Simulation summary

1. reactant-side complex (gas-phase ligand exchange, TiF4 + Al(C2H5)3 → Ti(C2H5)F3 + Al(C2H5)2F), spin singlet: ωB97X-D3(BJ) d(Al–F) for the bond formed by the reaction 2.13 Å, MBO(Al–F) for the bond formed during the reaction 0.17
2. reactant-side complex (gas-phase ligand exchange, TiF4 + AlH(CH3)2 → TiHF3 + Al(CH3)2F), spin singlet: ωB97X-D3(BJ) d(Al–F) for the bond formed by the reaction 1.77 Å, MBO(Al–F) for the bond formed during the reaction 0.65
3. product complex (PC) for the ligand exchange AlF3(g) + AlI3(g) → AlF2I(g) + AlFI2(g), spin singlet: ωB97X-D3(BJ) d(Al–F) for the bond formed by the reaction 1.82 Å, MBO(Al–F) for the bond formed during the reaction 0.60
4. product complex (PC) for the ligand exchange TiF4(g) + AlH3(g) → TiHF3(g) + AlH2F(g), spin singlet: ωB97X-D3(BJ) d(Al–F) for the bond formed by the reaction 1.80 Å, MBO(Al–F) for the bond formed during the reaction 0.61
5. saddle point for the gas-phase HfF4 + Al(C2H5)3 → Hf(C2H5)F3 + Al(C2H5)2F ligand-exchange reaction, step 2 of 2 along the singlet reaction coordinate: ωB97X-D3(BJ) d(Al–F) for the bond formed by the reaction 1.72 Å, MBO(Al–F) for the bond formed during the reaction 0.77
6. intermediate formed when AlF3 undergoes gas-phase ligand exchange with AlH(CH3)2 to yield AlHF2 and Al(CH3)2F, 2S+1 = 1, both reactant-side and product-side bonds present: ωB97X-D3(BJ) r(Al–F) of the scissile bond 1.79 Å, Mayer bond order of the Al–F bond broken in the reaction 0.64, r(Al–H) of the scissile bond 1.81 Å, Mayer bond order of the Al–H bond broken in the reaction 0.41, d(Al–H) for the bond formed by the reaction 1.68 Å, MBO(Al–H) for the bond formed during the reaction 0.55
7. product complex (PC) for the ligand exchange NbF5(g) + AlI3(g) → NbF4I(g) + AlFI2(g), spin singlet: ωB97X-D3(BJ) d(Al–F) for the bond formed by the reaction 1.78 Å, MBO(Al–F) for the bond formed during the reaction 0.66
8. intermediate formed when HfF4 undergoes gas-phase ligand exchange with AlH3 to yield HfHF3 and AlH2F, 2S+1 = 1, both reactant-side and product-side bonds present: ωB97X-D3(BJ) d(Al–F) for the bond formed by the reaction 1.84 Å, MBO(Al–F) for the bond formed during the reaction 0.54
9. the gas-phase ligand exchange RhF6 + AlH(CH3)2 → RhHF5 + Al(CH3)2F: ωB97X-D3(BJ) Al-F bond length in the second product (bond formed by the reaction) 1.67 Å, MBO(Al–F) for the new bond in the second product 1.06, Hirshfeld charge of the aluminum atom in the second product 0.65 e
10. intermediate of the gas-phase ligand exchange MoF6 + Al(N(CH3)2)3 → Mo(N(CH3)2)F5 + Al(N(CH3)2)2F, 2S+1 = 1, both reactant-side and product-side bonds present: ωB97X-D3(BJ) d(Al–F) for the bond formed by the reaction 1.77 Å, MBO(Al–F) for the bond formed during the reaction 0.64
11. product complex (PC) for the ligand exchange GaF3(g) + AlH3(g) → GaHF2(g) + AlH2F(g), spin singlet: ωB97X-D3(BJ) d(Al–F) for the bond formed by the reaction 1.65 Å, MBO(Al–F) for the bond formed during the reaction 1.10
12. gas-phase reaction between AlF3 and SiF2 yielding the insertion product Al(SiF3)F2: ωB97X-D3(BJ) aluminum–fluorine distance across the broken bond in the product 3.35 Å, Al-F Mayer BO (cleaved bond, product) 0.02, Al–Si internuclear separation for the product's new bond 2.42 Å, Al–Si Mayer bond order in the product (new bond) 0.92, Si–F internuclear separation for the product's new bond 1.59 Å, Si–F Mayer bond order in the product (new bond) 1.15